compound  system  theory  remark  coverage-dependent average formation energy per adsorbate, θ = 14.3 nm⁻², relative to HF, SiH4 and H2 in the gas phase [eV]
an adlayer of SiF on Ir(100)  1.19 nm² cell  optB88-vdW//rev-vdW-DF2  at best metastable in rev-vdW-DF2; a forced packing, past saturation  -2.43